Computed values

At the PBE0-D3(BJ) level, gaseous SiMe3(NC4H8) (NC4H8: pyrrolidino) shows a Si-L bond length (L bound through C) of 1.870 angstrom, a Si-L bond length (L bound through N) of 1.731 angstrom, an intrinsic atomic orbital partial charge on the central silicon of 1.29 e and a net Bader charge on the Si center of 2.93 e.
At the PBEsol level, a bromine substitutional on germanium (Br_{Ge}) in zinc-blende Ge₀.₅Si₀.₅ (ordered model, charge +1) (remark: rough, as its electronic state depends on the k-points) shows a minimum principal value of the onsite force-constant tensor Φ_ii of the bromine atom of 1.4 eV/Å², a Br self-force constant in the principal direction of intermediate stiffness of 1.4 eV/Å² and an on-site IFC of Br (stiffest axis) of 2.0 eV/Å².
At the HSE06 on r2SCAN geometries level, a Zn atom (bonded to 4 O; to 5 O without the defect; 2.61 Å from the defect) at an O vacancy holding one H (charge +1; as H on metal; the missing O was bonded to 1 In, 1 Ga and 1 Zn; nearest metals Ga at 1.8 Å, In at 2.3 Å, Zn at 2.6 Å, Ga at 3.3 Å and Zn at 3.5 Å) in amorphous In-Ga-Zn oxide (In:Ga:Zn = 2:1:1) (remark: such values missed their lab check; a learned potential made the glass) shows a C_Q(⁶⁷Zn) of 31.1 MHz.
At the r²SCAN level, polar orthorhombic (Pca21) HfO2 ((001) film at 0% biaxial strain, uniform polarization reversal with the polar and spacer layers swapping roles) (remark: not checked against measurements) shows an activation barrier for ferroelectric switching of 87.1 meV per formula unit and a half of the polarisation reversal 2P_s along the c-axis of 52.1 μC cm⁻².
At the ωB97X-D3(BJ) level, gaseous Si(OH)4⁺ (doublet, cation of: tetrahydroxysilane) shows a zero-point vibrational energy (ZPVE) of 1.542 eV.
At the rev-vdW-DF2 level, HCl on Cl-precovered Mo(110) (8.9 Cl/nm²) (1.12 nm² cell) (remark: this method missed its lab check on clean surfaces) shows a ΔE_ads (negative for stable adsorption) of -0.19 eV.
According to r²SCAN, a copper–carbon defect pair (Cuᵢ–C_{Si}) in alpha-quartz silica (charge +1, C2 symmetry, local vibrational mode: the 3rd highest of 4, in a phonon gap) (remark: its lab check passed, but had no case like this; the structure may be metastable in r2SCAN) has a change in harmonic wavenumber when the defect's carbon-12 atom is replaced by carbon-13 of -9.2 1/cm.
According to DD-PBE0 on HSE06 geometries, a zinc–silicon defect pair (Zn_{Ga}–Si_{Ga}) in IGZO (InGaZnO₄) in P2/m (Ga and Zn ordered in rows, charge +1, spin 1/2, about C1 symmetry, nucleus: Si with 4 O at 1.64 to 1.68 Å, part of the defect, 5.18 Å from the atom with the most spin) (remark: the isotropic part lacks core polarization) has a Fermi-contact hyperfine coupling a for silicon-29 of 0.10 MHz and an axial spin-dipolar term b of the ²⁹Si A-tensor (A∥ = a_iso + 2b) of -0.09 MHz.